Computed values

Fm-3m Pd(100) on I4/mmm Bi2O2Se(112), fit 2
functional: r2SCAN+rVV10
remark: this method failed a lab check: work of separation
ideal work of separation: 1.84 J/m2

Na₂O(110)/Ca₃AsN(100) stack, fit 2
functional: r2SCAN+rVV10
ideal work of separation: 1.24 J/m2
closest atomic contact across the interface: 2.21 Å
interfacial dipole energy: -0.101 eV

CaO(100)/InSe(0001) (P6₃/mmc) stack
functional: r2SCAN+rVV10
ideal work of separation: 0.352 J/m2
closest atomic contact across the interface: 3.18 Å
interfacial dipole energy: -0.290 eV

hexagonal La(0001)/ScF₃(110) stack
functional: r2SCAN+rVV10
remark: this method failed a lab check: work of separation
ideal work of separation: 1.09 J/m2